First-principles data

According to r²SCAN+rVV10, Al₅As₃S₃ (P3m1) has a compression modulus of 47 GPa.
According to r²SCAN+rVV10, SnTe (Pnma) has a weighted surface energy of the Wulff shape of 0.33 J/m2, a largest {hkl} Wulff area fraction of 27 %, a flatness of the crystal's equilibrium form of 1.25, an elongation of the equilibrium morphology of 1.26, a sphericity (Wulff construction) of 0.92 and a 5 nm particle formation energy of -0.183 eV/atom.
In experiments on NaNbO3 (Pbcm), the band gap is 3.4 eV (approximate typical value). According to HSE06+D3, NaNbO3 (R3c) has a calculated E_gap of 4.4 eV.
At the r²SCAN+U level, the lanthanum yttrium manganese oxide LaY₈Mn₇O₂₄ (P1̄) shows a calculated E_gap of 0.4 eV.
At the r²SCAN+rVV10 level, the scandium thorium oxide ScThO₃ (Pnma) shows a net spin moment of 0.2 μB per atom.
According to G0W0 with spin-orbit coupling, the strontium lead sulfide SrPbS₂ (R3̄m) has a calculated E_gap of 2.4 eV.
According to r²SCAN, GeTa₄Mo₄Se₁₅ (Cm) has a shear modulus of elasticity of 21 GPa and a Young's modulus of 52 GPa.
At the r²SCAN level, the (331) surface of Co2NbGa (Fm-3m) shows a vacuum work function of 4.5 eV.
At the r²SCAN+rVV10 level, GdIn7Se20 (P1) (remark: the magnetic order is undecided) shows a net spin moment of 0.2 μB per atom.
At the r²SCAN level, Ti₉Hf₂AsO₂₄ (P2) shows a net spin moment of 0.0 μB per atom.
At the r²SCAN+rVV10 level, the Ba-Y-Bi compound Ba₃YBi₃ (Cmce) shows a V/N of 44 Å3/atom.
According to HSE06, ordered Sn₀.₁₂₅Ge₀.₁₂₅Si₀.₇₅ (R3m) has a V/N of 22 Å3/atom.
According to r²SCAN+U+rVV10, chalcocyanite (copper(II) sulfate) has a net spin moment of 0.0 μB per atom.
According to r²SCAN with independent particles and HSE06's gap, at long wavelengths, the barium cadmium oxide Ba₂Cd₃O₅ (C2/m) (gap: HSE06, wavelength: 589, thickness: 500) has a static refractive index in the independent-particle approximation of 2.10 and an independent-particle birefringence Δn in the long-wavelength limit of 0.047.
At the HSE06 level, HfBaNaSbO₆ (F4̄3m) shows a heat of formation of -2.5 eV/atom.
According to r²SCAN, LiAgHgSnS4 (I-4) has a V/N of 24 Å3/atom.
According to the study of a defect (r²SCAN+rVV10, against HSE06's band edges, with one trapped carrier's self-interaction removed), the V_Li defect in lithium magnesium indium oxide Li₂Mg₅In₂O₉ (Cm) has a defect formation energy E_f (E_F at midgap, most favorable chemical potentials) of 1.20 eV.
At the r²SCAN+rVV10 level, AsS₃ (I2₁3) shows an effective hole mass m_h* along the direction of smallest mass of 2.92 mₑ, a hole effective mass in the heaviest direction of 2.92 mₑ, an energy separation between the VBM and the opposite-spin valence band edge of 0.00 eV and an energy separation between the highest and second-highest valence bands at the VBM k-point of 0.02 eV.
At the r²SCAN+rVV10 level, Sn₄In₇Zn₄MoSb₁₅Br (P1) shows a shear modulus of elasticity of 21 GPa and a Young's modulus of 55 GPa.
At the HSE06 level, the lanthanum beryllium aluminum oxide La₂BeAl₂O₇ (P4̄2₁m) shows a calculated E_g^dir of 6.34 eV.
At the r²SCAN level, CaB₆O₁₀ (calcium hexaborate) (P2₁3) shows a shear modulus of elasticity of 37 GPa and a Young's modulus of 98 GPa.
At the r²SCAN+rVV10 level, InBaAsTe (011) (P2₁/c) shows a surface energy γ of 0.4 J/m2.
At the r²SCAN level, W₁₁HfLu₇SbO₄₈ (P1) shows a compression modulus of 92 GPa.
At the r²SCAN level, the Ni-Pt-Al compound NiPt₃Al₆ (P3m1) shows a heat of formation of -1.0 eV/atom.